DFT results

The band of the bend of CH bonded to two C (the 5th highest in wavenumber of 9 such; 2 modes per cell) at the reacting site after the step O-H* + SiPh(OMe)3 → O-SiPh(OMe)2* + MeOH on hydroxylated α-Al2O3(0001) surface with 15.3 bridging OH groups per nm² (computational cell 1.4 nm² in area) was studied in rev-vdW-DF2 (remark: such values missed their lab check in r2SCAN+rVV10; the product may have lower forms), where its harmonic wavenumber (intensity-weighted mean) equals 968 cm-1.
Within rev-vdW-DF2, the band of the Si-Cl stretch of Cl bonded to Si (one mode per cell) at the reacting site after the step SiH3Cl(g) → SiH2Cl* + H* (at the two atoms of one dimer (bare Si and bare Ge)) on clean 2×1-reconstructed Si(001) surface (computational cell 2.4 nm² in area) (remark: the product may have lower forms) is found to have a harmonic wavenumber of 495 cm-1.